{"formula": "MoTlOI4", "sg": "C2, monoclinic", "case": "sheet, 1 layer thick", "xc": "rVV10", "remark": "not the ground state", "reciprocal of the direction-averaged inverse hole effective mass [m_e]": 1.326, "highest spin moment of any atom [Bohr magnetons]": 0.492}
{"formula": "RbAuS2", "sg": "P4/mbm, tetragonal", "xc": "r²SCAN", "remark": "doubtful", "reciprocal of the direction-averaged inverse hole effective mass [m_e]": 0.998}
{"formula": "Sc2Te3", "sg": "R-3c", "xc": "HSE06", "reciprocal of the direction-averaged inverse hole effective mass [m_e]": 0.176}
{"formula": "Na3TaS4", "sg": "I-42m", "xc": "WC", "reciprocal of the direction-averaged inverse hole effective mass [m_e]": 3.229}
{"formula": "K2MgZrS4", "sg": "P2/m, monoclinic", "xc": "MVS", "reciprocal of the direction-averaged inverse hole effective mass [m_e]": 0.709}
{"formula": "InSbSe", "sg": "Cm, monoclinic", "xc": "PBEsol+D3(BJ)", "reciprocal of the direction-averaged inverse hole effective mass [m_e]": 0.625}
{"formula": "CsYLuBr7", "sg": "Amm2, orthorhombic", "xc": "LAK", "remark": "doubtful", "reciprocal of the direction-averaged inverse hole effective mass [m_e]": 3.332}
{"formula": "PbSnTe2", "sg": "Amm2", "case": "sheet, 3 layers", "xc": "LDA", "reciprocal of the direction-averaged inverse hole effective mass [m_e]": 0.110}
{"formula": "SrZnO2", "sg": "Pna21, orthorhombic", "xc": "optPBE-vdW", "remark": "doubtful", "reciprocal of the direction-averaged inverse hole effective mass [m_e]": 4.940}
{"formula": "Mg2Zn4In3GaO12", "sg": "Pm, monoclinic", "xc": "LDA", "remark": "doubtful", "reciprocal of the direction-averaged inverse hole effective mass [m_e]": 1.014}
{"formula": "LaH2I", "sg": "P-3m1, trigonal", "xc": "r2SCAN+D3(BJ)", "reciprocal of the direction-averaged inverse hole effective mass [m_e]": 1.478}
{"formula": "BiGaO3", "sg": "Pmc21, orthorhombic", "xc": "r²SCAN", "reciprocal of the direction-averaged inverse hole effective mass [m_e]": 1.080}
{"formula": "BeCdSn2As4", "sg": "I-42m, tetragonal", "xc": "r²SCAN", "remark": "doubtful: the gap is so narrow that the bands may be inverted", "reciprocal of the direction-averaged inverse hole effective mass [m_e]": 0.078}
{"formula": "Fr4K2I3Cl3", "sg": "P-3m1, trigonal", "xc": "r²SCAN", "reciprocal of the direction-averaged inverse hole effective mass [m_e]": 2.695, "G_VRH [GPa]": 5.35, "Young's modulus (Voigt–Reuss–Hill average) [GPa]": 14.00, "C11 [GPa]": 17.88, "C12 [GPa]": 7.50, "C13 [GPa]": 10.54}
{"formula": "ZrTiPt2Si2", "sg": "R3m, rhombohedral", "xc": "r2SCAN+SOC", "reciprocal of the direction-averaged inverse hole effective mass [m_e]": 0.570}
{"formula": "SrInAlTe4", "sg": "P4/nbm, tetragonal", "xc": "PBEsol", "reciprocal of the direction-averaged inverse hole effective mass [m_e]": 0.545, "G_VRH [GPa]": 14.79, "Young's modulus (Voigt–Reuss–Hill average) [GPa]": 37.10, "C11 [GPa]": 39.53, "C12 [GPa]": 17.14}
{"formula": "SrSn2Se3", "sg": "P-3m1", "xc": "PBEsol", "remark": "doubtful: the gap is so narrow that the bands may be inverted", "reciprocal of the direction-averaged inverse hole effective mass [m_e]": 0.178}
{"formula": "MgMn2Cl6", "sg": "C2/m", "xc": "vdW-DF2", "remark": "not the ground state; doubtful", "reciprocal of the direction-averaged inverse hole effective mass [m_e]": 3.027}
{"formula": "Hf3Pt2Se10", "sg": "C2/m", "xc": "GAM", "reciprocal of the direction-averaged inverse hole effective mass [m_e]": 0.539}
{"formula": "Au2Al2STe3", "sg": "P1, triclinic", "xc": "PBEsol", "reciprocal of the direction-averaged inverse hole effective mass [m_e]": 0.930}
{"formula": "AgGa2AsSe2", "sg": "I-4m2, tetragonal", "xc": "r²SCAN", "reciprocal of the direction-averaged inverse hole effective mass [m_e]": 0.140}
{"formula": "SrCaTi2F12", "sg": "R-3m, rhombohedral", "xc": "PBEsol", "remark": "doubtful", "reciprocal of the direction-averaged inverse hole effective mass [m_e]": 3.103}
{"formula": "CdMgZnO3", "sg": "Cmc21", "xc": "r²SCAN", "reciprocal of the direction-averaged inverse hole effective mass [m_e]": 0.852}
{"formula": "Zn2SnGeO6", "sg": "R3", "xc": "PBEsol", "reciprocal of the direction-averaged inverse hole effective mass [m_e]": 2.607, "G_VRH [GPa]": 91.01, "Young's modulus (Voigt–Reuss–Hill average) [GPa]": 237.6, "highest Gamma-point phonon wavenumber of the calculated cell [cm-1]": 703.5, "E_mix (ref. ZnSnO3 and ZnGeO3, both R3c) [meV atom⁻¹]": 2.989, "ν (Hill average)": 0.305}